First-principles data

the reaction BF* → B* + F* on Rh(111) by optB88-vdW//rev-vdW-DF2 (remark: not checked against measurements) -> surface reaction energy ΔE, each adsorbate in its own cell 2.03 eV